{"compound": "Ba4AlInSn2As2", "space_group": "No. 6", "method": "revPBE0", "remark": "doubtful: it includes the strain energy of another functional's geometry", "mixing energy relative to Ba2AlSnAs and Ba2InSnAs in the P21/m structure [meV atom⁻¹]": 3.607}